Calculated properties

Calculations on Sr3La3Ge4 [Amm2] with DFT-r2SCAN yield a density of states at the Fermi level of 0.21 per eV per atom.